At the DFT-LDA level, wurtzite AlN with Zn on 8.33% of the cation sites and Hf on 8.33% of the cation sites ((0001) film at +2% biaxial strain, one quasi-random Al40Zn4Hf4N48 cell) (remark: the same calculation in r2SCAN+rVV10 missed its lab check) shows an optical permittivity perpendicular to c of 4.98 and an optical permittivity along c of 5.29. According to r2SCAN meta-GGA, vacant O site near the boundary between non-crystalline SiO₂ and non-crystalline InGaZnO₄ (distance from interface 1 into the amorphous InGaZnO₄: 1.3 Å) (remark: one site in one model; shallow levels aren't counted; a lower structure may be missing) has a stable charge across the gap of amorphous InGaZnO4 of 2 e. According to HSE06 hybrid DFT, interstitial hydrogen in amorphous InGaZnO₄ (electron chemical potential at the CBM, ½H₂ as the reservoir) (remark: a learned potential made the glass; not checked against measurements; some of its traps are shallow in r2SCAN, and may ionise in a larger cell) has a standard deviation over sites of the formation energy (charge -1) of 0.37 eV. According to harmonic transition-state theory on RPBE//rev-vdW-DF2, splitting of Zn(C₂H₅)₂* into Zn(C₂H₅)* and C₂H₅* on the (111) face of rhodium with preadsorbed chlorine at 6.0 × 10¹⁴ cm⁻² (slab cell with a surface area of 1.01 nm²) (remark: may be too fast, as any rise to the separated fragments isn't counted; the reactant is unbound in this method, so this means little) has a log10 of the forward rate constant in s⁻¹ (200 °C) of 11.3, a log10 of the forward rate constant in s⁻¹ (300 °C) of 11.6 and a log10 of the forward rate constant in s⁻¹ (400 °C) of 11.8. According to ωB97M-V//ωB97X-D3(BJ), the gas-phase dissociative ionization e⁻ + Si(CH2tBu)F3 → Si(CH2tBu)F2 + F⁺ + 2 e⁻ (remark: not checked against measurements) has a thermochemical threshold energy at 0 K of 24.48 eV. According to r2SCAN+rVV10, the reaction Al-O + NH3 → Al-NH2 + H-O of one molecule with one Al-O bond in non-crystalline Zr₂Al₂O₇ (one site selected for a low-lying product, d(Al–O) = 1.79 Å, attacked Al with 4 O neighbors, leaving O with 2 Al and 1 Zr, ∠ at O = 112° and 135° from this bond) (remark: a learned potential made the glass; other bonds change too) has a zero-point correction to the energy of the molecule beside the bond before it reacts (relative to the free gas and the empty glass) of 0.20 eV. According to HSE06-D3(BJ)//r2SCAN+rVV10, the etch step (*NH)(*O)2SiF + H2O(g) → (*NH)(*O)SiF(OH) + *OH (H2O breaking the Si-O back bond; NH in place of one of the site's O neighbours) on (101)-oriented α-cristobalite SiO₂ with 4.9 single surface silanol groups per square nanometer (A_cell = 1.63 nm²) (remark: r2SCAN+rVV10 missed its lab check on barriers; a higher saddle may lie on the way) has an activation barrier (from the adsorbed state) of 1.85 eV, a transition-state energy (relative to the separated reactants) of 1.20 eV and a reverse barrier of 1.17 eV. According to RPBE + Boltzmann transport, D022 Al3V (I4/mmm) (D022 structure) (remark: the same calculation in r2SCAN missed its lab check) has a phonon-limited resistivity at 373 K (along a) of 53.9 μΩ cm, a phonon-limited resistivity at 373 K (along c) of 32.8 μΩ cm and a phonon-limited resistivity at 373 K (averaged over directions) of 44.4 μΩ cm. At the DFT (PBEsol) level, La–Ce co-doped polar o-phase Hf₀.₅Zr₀.₅O₂ (Pca2_1) with La on 6.25% and Ce on 3.12% of cation sites, compensated by vacancies on 1.56% of O sites (zero stress, single Zr₁₅Hf₁₄La₂CeO₆₃ SQS, single domain, axis 1 ∥ long axis, axis 3 ∥ P (fluorite reference)) (remark: not checked against measurements) shows an elastic constant C44 of 78 GPa, an elastic constant C55 of 71 GPa and an elastic constant C66 of 104 GPa. At the ωB97X-D3(BJ) level, gaseous SnH3(NHtBu) (name: (tert-butylamido)trihydridotin) shows a zero-point energy of 4.341 eV. At the DD-RSH-CAM level, carbon on the oxygen site in magnesia (Fm3̄m, no. 225) shows a distance from the C atom to its nearest neighbour, Mg (charge 0) of 2.19 Å, a displacement of the C atom from the lattice site (charge 0) of 0.00 Å, a distance from the C atom to its nearest neighbour, Mg (charge -1) of 2.12 Å, a displacement of the C atom from the lattice site (charge -1) of 0.00 Å, a distance from the C atom to its nearest neighbour, Mg (charge -2) of 2.06 Å and a displacement of the C atom from the lattice site (charge -2) of 0.00 Å. At the BEEF-vdW on rescaled rev-vdW-DF2 geometries level, the Cu(110) slab with a single Ni-for-Cu substitution at 1.2 Å depth (remark: the same calculation in rev-vdW-DF2 missed its lab check on pure metals) shows a substitution energy (Ni taken from ferromagnetic solid Ni, Cu returned to solid Cu) of 0.04 eV and a segregation energy (from the like site 3.7 Å deep, negative if this site is favored) of 0.08 eV. At the r2SCAN+rVV10 level, the reaction HCOOH → O2CH* + H* (by O-H scission) on bare Mo(110) (1.12 nm² cell) (remark: this method missed its lab check on barriers) shows an activation barrier (from the adsorbed state) of 0.62 eV and a transition-state energy (relative to the separated reactants) of -1.32 eV. According to r2SCAN-D4//PBE0-D3(BJ), the gas-phase reaction Al(CH3CH(CH2)CH3)2(CH2CHCH2) → Al(CH3CH(CH2)CH3)(CH2CHCH2)(CH3CHCH2) + CH3 (remark: not checked against measurements) has a reaction enthalpy at 298 K of 294.2 kJ/mol. According to transition-state theory with Eckart tunneling on ωB97M-V//ωB97X-D3(BJ), the gas-phase reaction Mo(CO)5 + Si(OH)(OSiH3)3 → MoH(OSi(OSiH3)3)(CO)5 (second reactant: a molecular model of a lone silanol; surface modeled: silica) (remark: not checked against measurements) has a log10 of the reaction probability per collision (100 °C, high-pressure limit) of -15.3, a log10 of the reaction probability per collision (200 °C, high-pressure limit) of -13.6, a log10 of the reaction probability per collision (300 °C, high-pressure limit) of -12.5 and a log10 of the reaction probability per collision (400 °C, high-pressure limit) of -11.7. At the rev-vdW-DF2 level, the reaction CHNH2* → CNH2* + H* on Mo/N-terminated β-Mo2N(001) (remark: not checked against measurements) shows a reaction energy (each species adsorbed separately) of -0.59 eV. At the PBE0-D3(BJ)//ωB97X-D3(BJ) level, the gas-phase dissociative ionization e⁻ + SeO2F2 → SeOF2⁺ + O + 2 e⁻ (remark: not checked against measurements) shows a thermochemical threshold energy at 0 K of 13.84 eV. At the ωB97X-D3(BJ) level, the exchange reaction TiCl₄(g) + Al(C₂H₅)₃(g) → Ti(C₂H₅)Cl₃(g) + Al(C₂H₅)₂Cl(g) shows a transition-state entropy at 298 K and 1 bar (relative to the separated reactants, singlet path, step 2 of 2) of -181.2 J/(mol K) and a zero-point contribution to the transition-state enthalpy (relative to the separated reactants, singlet path, step 2 of 2) of 5.5 kJ/mol. At the HSE06 + Boltzmann transport with a constant relaxation time level, hexagonal Pd2Ge (P-62m) (r2SCAN structure) (remark: the same calculation in r2SCAN missed its lab check on Hall coefficients for a constant mean free path; the mean Hall coefficient's sign depends on the scattering that is assumed) shows an ordinary weak-field Hall coefficient at 295 K (negative if electron-like) (field along a) of 2.36 ×10⁻¹⁰ m³/C, an ordinary weak-field Hall coefficient at 295 K (negative if electron-like) (field along c) of -6.03 ×10⁻¹⁰ m³/C and an ordinary weak-field Hall coefficient at 295 K (negative if electron-like) (averaged over directions) of -0.436 ×10⁻¹⁰ m³/C. According to r2SCAN+rVV10, an unsupported 10-cation-layer HfO₂ (100) slab cleaved from the tetragonal P42/nmc phase (3.6 x 3.6 x 5.2 Å reference cell for hkl, uncovered surfaces) (remark: not checked against measurements; it may have no barrier to the lower form; only metastable) has a surface stress along the cell's 5.16 Å edge (positive if tensile) of 1.77 N/m, a surface stress perpendicular to the cell's 5.16 Å edge (positive if tensile) of 9.71 N/m and a magnitude of the shear surface stress along the cell's 5.16 Å edge of 0.10 N/m. According to r2SCAN+rVV10, the reaction ZrCl4 → ZrCl3* + Cl* (dissociative adsorption) on bare TiN(100) (1.16 nm² cell) (remark: this method missed its lab check on barriers) has an activation barrier (from the adsorbed state) of 1.49 eV, a transition-state energy (relative to the separated reactants) of -2.37 eV and a reverse barrier of 0.07 eV. At the harmonic transition-state theory on rev-vdW-DF2 level, *Mo(CO)₄ → *Mo(CO)₃ + *CO on the Si-terminated (112) facet of tetragonal-phase MoSi₂ (remark: this method missed its lab check on barriers) shows a log10 of the forward rate constant in s⁻¹ (200 °C) of 3.1, a log10 of the forward rate constant in s⁻¹ (300 °C) of 5.0, a log10 of the forward rate constant in s⁻¹ (400 °C) of 6.3 and a log10 of the backward rate constant in s⁻¹ (300 °C, per site at unit coverages) of 1.7. At the DFT (PBEsol) level, Hf₀.₅Zr₀.₅O₂:Cd (Pca2₁, 6.25% cation-site substitution, 3.12% of O sites vacant for charge balance) (zero stress, one Hf₁₅Zr₁₅Cd₂O₆₂ SQS supercell, coherent switching, oxygen moving across the cation planes, Pbcm pathway) (remark: the same calculation in r2SCAN+rVV10 missed its lab check; real films switch at far lower fields) shows an intrinsic coercive field from the path's steepest slope (forward) of 17.6 MV/cm and an intrinsic coercive field from the path's steepest slope (backward) of 17.6 MV/cm. According to ωB97M-V//ωB97X-D3(BJ), the gas-phase dissociative electron attachment e⁻ + Ru(allyl)2(CO) → Ru(allyl)(CO)⁻ + allyl (remark: not checked against measurements; a ground state's spin is unsure) has a thermochemical threshold energy at 0 K of 1.95 eV.